Computed values

Within r2SCAN+rVV10, the W-Ni compound W$_4$Ni$_9$ (space group R$\bar{3}$m) (remark: doubtful: it includes the strain energy of another functional's geometry) is found to have a formation energy of 0.01 eV per atom.
Ba$_6$Mg$_6$As$_5$PH$_6$ (space group P31m) was studied in mBEEF, where its formation energy equals -0.94 eV per atom.